Calculated properties

HZO (HfZrO4) (#59), +2.4% equibiaxial strain in (001) by rev-vdW-DF2 → theoretical minimum direct energy gap 3.829 eV
HfNb3 (#187) by LDA (remark: without LO-TO splitting) → highest-frequency Γ mode without LO–TO splitting 237 1/cm
W2MoO9 (#164) by PBE (remark: doubtful) → harmonic mean of the directional hole effective masses 1.728 m_e
Sr2TaSnO6 (#123) by MACE-MPA-0 (machine-learned potential) → second-order elastic constant C44 55.37 GPa
Al4TeSe2S (#156) by PET-OMat-S+D3(BJ) (machine-learned potential) → frequency of the lowest Γ-point optical mode (negative values denote imaginary frequencies) 21.15 1/cm
AlInZr2N4 (#65) by PET-OMat-S (machine-learned potential) (remark: without LO-TO splitting) → highest-frequency Γ mode without LO–TO splitting 534 1/cm
AlB5As6 (#38), pressurized to 1 GPa by PBE+D3(BJ) → unit-cell edge length a 6.821 Å, b-axis length 3.448 Å, length of lattice vector c 18.33 Å, density 4.088 g cm⁻³, mean nearest-neighbour distance 1.978 Å, shortest As–X distance (X in the first shell) 1.883 Å
Y6InAlN8 (#12), +1.5% [100] uniaxial strain, lateral dimensions fixed by PET-OMAD-S (machine-learned potential) → energy relative to the unstrained structure 2.887 meV atom⁻¹, uniaxial tensile stress (negative in compression) 4.609 GPa
zirconium orthosilicate (ZrSiO4) (#65), constrained to the ZrGeO4 lattice by r²SCAN → harmonic mean of the directional hole effective masses 1.781 m_e
HfZr2S3Se3 (P3m1) by r²SCAN+D3(BJ) → effective mass of electrons 0.61 m_e
zinc telluride (ZnTe) (#186), under uniaxial strain of +0.75% in the [11-20] direction by HSE06@PBE → theoretical electronic band gap 2.2 eV; vs experimental value: unstrained ZnTe (zincblende, F-43m): band gap = 2.3 eV
ReSSe (#160) by PBE+D3(BJ) → average volume per atom 18 A^3/atom
MnCo2 (P-3m1), at 7.5 GPa by LDA → volumetric change -2.200 %
NaLi2H3 (P-3m1), +1% uniaxial strain along [11-20] by WC → theoretical minimum direct energy gap 3.678 eV
In2CTe (#160), -2% equibiaxial strain in (0001) by PBE → frequency of the lowest Γ-point optical mode (negative values denote imaginary frequencies) 55.42 1/cm
GeSb2Se2Te2, atomically thin sheet, uniaxial ΔL/L0 = -2% along the in-plane direction orthogonal to a shortest lattice vector by rVV10 (remark: doubtful) → CBM depth below vacuum 4.1 eV